Simulation summary

Q: What does MACE-MPA-0+D3(BJ) (machine-learned potential) give for Cs₂Bi₂O₅ [P1, no. 1] (-1.5% [100] uniaxial strain)?
A: The volume is 22.6 Å³/atom.

Q: What does DFT (LDA) give for Mg₄Pt₂InAl [P-6m2, no. 187]?
A: The volume is 18.1 Å³/atom.

Task: estimate the DFT-PBEsol result for LaGe₂ [R-3m, no. 166].
Answer: volume 24.6 Å³/atom

Q: What does PET-OMAD-S (machine-learned potential) give for BeZnTe₂ [P-4m2, no. 115] (+1.5% [001] uniaxial strain)?
A: The volume is 25.1 Å³/atom.

Q: What does PET-OMat-S (machine-learned potential) give for Mn₄Fe₂GeSi [P-4m2, no. 115]?
A: The volume is 11.3 Å³/atom.

Task: estimate the Stillinger-Weber (force field) result for HgZnSeS [Cc, no. 9] (+1.2% [010] uniaxial strain).
Answer: volume 24.0 Å³/atom

Q: What does MACE-MPA-0+D3(BJ) (machine-learned potential) give for Ca₂Pb₃O₈ [C2/m, no. 12] (at 15 GPa)?
A: The volume is 13.7 Å³/atom.

Task: estimate the hybrid DFT (HSE06) result for LiSrP [P63/mmc].
Answer: volume 22.1 Å³/atom

Q: What does DFT-PBEsol give for Sr₂Ca₂Ru₄Si₃Ge [I4mm, no. 107]?
A: The volume is 21.0 Å³/atom.

Task: estimate the BLYP result for BaPb₂S₃ [Immm, no. 71].
Answer: volume 31.1 Å³/atom

Q: What does DFT-PBEsol give for Zn₂HgS₃ [I2₁2₁2₁, no. 24]?
A: The volume is 18.9 Å³/atom.

Q: What does rev-vdW-DF2 give for CaLiP [P6₃/mmc, no. 194]?
A: The volume is 19.0 Å³/atom.